Computed values

| compound | case | functional | remark | electronic polarizability per area α⊥/ε_0 (from the slope of the potential step versus applied field) [Å] |
|---|---|---|---|---|
| 3-layer WSe2 slab with the stacking sequence AbA BcB CaC | stacking read from the bottom up, capitals denote anions, perpendicular displacement field D/ε0, positive from bottom to top, ions clamped | r2SCAN+rVV10 | not checked against measurements | 16.64 |